Calculated properties

C_N near the Si$_{3}$N$_{4}$/GaN heterointerface on the polar faces, N-face GaN(000$\bar{1}$)/Si$_{3}$N$_{4}$, interface no. 2, 6.0 Å on the GaN side / TASK (remark: one site in one model; shallow levels aren't counted) / equilibrium defect charge state across the full band gap of GaN: -1 e
Si_Ga centre near the interface of Al$_{2}$O$_{3}$-capped GaN(0001), Ga-face GaN(0001)/Al$_{2}$O$_{3}$, interface no. 1, 6.1 Å on the GaN side / DFT (r2SCAN) (remark: one site in one model; shallow levels aren't counted) / equilibrium defect charge state across the full band gap of GaN: 1 e
O on N's site near the interface of pseudomorphic Al0.25Ga0.75N on GaN(0001), 3.4 Å into the Al0.25Ga0.75N from interface 1, the Ga face, (0001), of GaN against Al0.25Ga0.75N / hybrid DFT (HSE06) (remark: one site in one model; shallow levels aren't counted) / equilibrium defect charge state across the full band gap of GaN: 1 e